{"formula": "NbRh", "sg": "P4/mmm", "case": "Pd substituting for Rh, 25% Pd", "xc": "r2SCAN meta-GGA", "lattice constant a [Å]": 2.832, "lattice constant c [Å]": 3.920, "mean distance from the doped site to its 12 nearest neighbours [Å]": 2.812, "change in volume per atom [%]": 0.561}
{"formula": "lithium zinc germanate (Li2ZnGeO4)", "sg": "Pmn21", "xc": "HSE06 hybrid DFT", "lattice constant a [Å]": 6.244, "lattice constant b [Å]": 5.479, "lattice constant c [Å]": 5.037, "density [g/cm³]": 4.161, "mean distance to the nearest neighbour [Å]": 1.833, "shortest distance between two atoms [Å]": 1.758}
{"formula": "FeIrB", "sg": "Fdd2", "xc": "r2SCAN meta-GGA", "lattice constant a [Å]": 8.594, "lattice constant b [Å]": 9.989, "lattice constant c [Å]": 6.525, "density [g/cm³]": 12.28, "mean distance to the nearest neighbour [Å]": 2.117, "shortest distance between two atoms [Å]": 2.080}
{"formula": "Hf3RhCo2", "sg": "P4/mmm", "xc": "r2SCAN meta-GGA", "lattice constant a [Å]": 3.209, "lattice constant c [Å]": 9.546}
{"formula": "thallium nickel oxide TlNi3O6", "sg": "C2/m", "xc": "DFT (PBEsol)", "lattice constant a [Å]": 4.872, "lattice constant b [Å]": 8.446, "lattice constant c [Å]": 6.543, "density [g/cm³]": 6.069, "mean distance to the nearest neighbour [Å]": 1.970, "β of the conventional cell [°]": 104.4}
{"formula": "In2GaSe2S", "sg": "P3m1", "case": "Br substituting for Se (site 2 of 4), 1 in 16", "xc": "r2SCAN+D3(BJ)", "lattice constant a [Å]": 3.876, "lattice constant c [Å]": 24.72, "mean distance from the doped site to its 3 nearest neighbours [Å]": 2.856, "change in volume per atom [%]": 0.141}
{"formula": "silica (SiO2)", "sg": "C2", "xc": "DFT (PBEsol)", "lattice constant a [Å]": 7.622, "lattice constant b [Å]": 11.99, "lattice constant c [Å]": 4.930, "β of the conventional cell [°]": 113.8}
{"formula": "MnCu6Ga", "sg": "Amm2", "case": "Co substituting for Cu (site 2 of 4), 1 in 24", "xc": "r2SCAN meta-GGA", "lattice constant a [Å]": 4.235, "lattice constant b [Å]": 5.138, "lattice constant c [Å]": 8.966, "mean distance from the doped site to its 12 nearest neighbours [Å]": 2.569, "change in volume per atom [%]": -0.336}
{"formula": "niobium tungsten tin sulfide NbW2SnS8", "sg": "P3m1", "case": "point defect Bi(W) (site 2 of 2), 1 in 6", "xc": "r2SCAN+rVV10", "lattice constant a [Å]": 3.387, "lattice constant c [Å]": 24.54, "mean distance from the doped site to its 6 nearest neighbours [Å]": 2.748, "change in volume per atom [%]": 4.226}
{"formula": "MgCu2-type Ni2Sc", "case": "point defect Nb(Sc), 1 in 8", "xc": "r2SCAN meta-GGA", "lattice constant a [Å]": 6.838, "mean distance from the doped site to its 16 nearest neighbours [Å]": 2.841, "change in volume per atom [%]": -0.697}
{"formula": "Ge6Si5C", "sg": "Pm", "case": "point defect P(Ge) (site 2 of 6), 1 in 12", "xc": "r2SCAN meta-GGA", "lattice constant a [Å]": 6.595, "lattice constant b [Å]": 3.835, "lattice constant c [Å]": 9.229, "mean distance from the doped site to its 4 nearest neighbours [Å]": 2.357, "change in volume per atom [%]": -1.050}
{"formula": "V-Pd-Al compound V6PdAl", "sg": "Pm-3", "xc": "r2SCAN meta-GGA", "lattice constant a [Å]": 4.776}
{"formula": "wurtzite-stannite copper zinc silicon selenide", "case": "point defect Sb(Zn), 1 in 4", "xc": "r2SCAN meta-GGA", "lattice constant a [Å]": 8.006, "lattice constant b [Å]": 6.689, "lattice constant c [Å]": 6.488, "mean distance from the doped site to its 4 nearest neighbours [Å]": 2.846, "change in volume per atom [%]": 2.773}
{"formula": "In4P3As", "sg": "P3m1", "case": "point defect S(As) (site 1 of 2), 1 in 6", "xc": "r2SCAN meta-GGA", "lattice constant a [Å]": 4.211, "lattice constant c [Å]": 27.57, "mean distance from the doped site to its 4 nearest neighbours [Å]": 2.641, "change in volume per atom [%]": 0.179}
{"formula": "scheelite-type zirconium silicate", "case": "point defect Ir(Si), 12.5% Ir", "xc": "r2SCAN meta-GGA", "lattice constant a [Å]": 4.789, "lattice constant c [Å]": 10.52, "mean distance from the doped site to its 4 nearest neighbours [Å]": 1.935, "change in volume per atom [%]": 1.871}
{"formula": "tantalum pentoxide (Ta2O5)", "sg": "Pmmn", "case": "point defect Cr(Ta), 25% Cr", "xc": "HSE06 hybrid DFT", "lattice constant a [Å]": 3.788, "lattice constant b [Å]": 12.51, "lattice constant c [Å]": 3.920, "mean distance from the doped site to its 6 nearest neighbours [Å]": 1.920, "change in volume per atom [%]": -3.595}